Formula & Case & Functional & Remark & d_Ni-H [Å] & Shortest Ni–Si bond length [Å] & max. Ni-Si bond distance [Å] & Surface–adsorbate Ni–Si bond length [Å] \\
\hline
clean NiSi(010) (Pnma setting, b the shortest axis) & surface Ni atom (bonded to H and 5 Si, and to Si of the adsorbate; 0.2 Å above the adsorbate-free surface's top heavy atom) beside intact adsorbed SiH3, adsorbate coverage of 0.89 per nm² & r2SCAN+rVV10 & the thin slab distorts; the surface is metastable, as it has a lower form; at best metastable, as a reacted form is lower & 1.60 & 2.31 & 2.65 & 2.31 \\